DFT results

Q: What does r2SCAN+rVV10 give for NaGaCl4 (space group P212121)?
A: The 1D u_rms(Na) at 0 K is 0.087 Å, the 1D u_rms(Ga) at 0 K is 0.050 Å and the 1D u_rms(Cl) at 0 K is 0.067 Å.

Task: estimate the DFT-r2SCAN result for BaMg3(CO3)4 (space group R32).
Answer: 1D u_rms(Ba) at 0 K 0.038 Å, 1D u_rms(Mg) at 0 K 0.052 Å, 1D u_rms(C) at 0 K 0.051 Å and 1D u_rms(O) at 0 K 0.061 Å